{"formula": "ordered Sn0.25Ge0.25Si0.5O2", "sg": "#143", "case": "under biaxial strain of +2.4% in the (0001) plane", "xc": "MACE-MPA-0 (machine-learned potential)", "volume per atom [Å3/atom]": 19.1}
{"formula": "LiInV2O6", "sg": "#123", "xc": "PET-OMat-S (machine-learned potential)", "volume per atom [Å3/atom]": 11.2}